Simulation summary

Q: What does HSE06 give for P3 Y2 Zr1 in No. 164 (remark: doubtful: it includes the strain energy of another functional's geometry)?
A: The formation energy is -1.74 eV/atom.

Q: What does RPA@r2SCAN give for BaAlO3 in Pm-3m?
A: The formation energy is -2.77 eV/atom.

Q: What does SCAN+rVV10 give for ZrNb2C2 in Immm (remark: doubtful: it includes the strain energy of another functional's geometry)?
A: The formation energy is -0.77 eV/atom.

Q: What does PET-OMat-S (machine-learned potential) give for Au7 Ni1 Pd1 in No. 162?
A: The formation energy is 0.00 eV/atom.

Task: estimate the LDA result for C6H8FNO2 in P41 (remark: doubtful: it includes the strain energy of another functional's geometry).
Answer: formation energy -0.42 eV/atom

Task: estimate the HSE06 result for Cl6 Cs1 Ta1 in No. 216.
Answer: formation energy -1.72 eV/atom
As measured, Cl6 Cs1 Ta1 (phase not stated) has a formation enthalpy of -1410 kJ/mol (single crystal, 298 K).

Q: What does mBEEF give for Li3 O4 U1 in No. 13 (remark: doubtful: it includes the strain energy of another functional's geometry)?
A: The formation energy is -2.74 eV/atom.

Task: estimate the SevenNet-0 (machine-learned potential) result for Be3HgZn3S7 in R3m.
Answer: formation energy -0.73 eV/atom

Task: estimate the PBEsol result for ZrTaV2GeSi in Pm.
Answer: formation energy -0.65 eV/atom

Q: What does PBEsol give for Bi1 Cs1 Ge1 in No. 186?
A: The formation energy is -0.18 eV/atom.

Task: estimate the optB88-vdW result for Ga2 La3 Rh2 Zn1 in No. 44 (remark: doubtful: it includes the strain energy of another functional's geometry).
Answer: formation energy -0.62 eV/atom

Task: estimate the PBEsol result for Ge1 Ni4 Ti1 Zn2 in No. 123.
Answer: formation energy -0.34 eV/atom